First-principles data

According to r²SCAN ΔSCF on r²SCAN+rVV10 geometries, a surface Hf atom (bonded to 6 O, and to C of the adsorbate; 0.8 Å below the adsorbate-free surface's top heavy atom) beside intact adsorbed AlMe3 on bare monoclinic HfO2(-111) (coverage 0.76 per nm²) (remark: its lab check passed, but had no case like this; its calibration, in a metal, may not carry over; less sure for a transition metal in a compound) has an EB(Hf 4f7/2) (adsorbate-free surface E_vac = 0, calibrated to one experimental line) of 21.60 eV.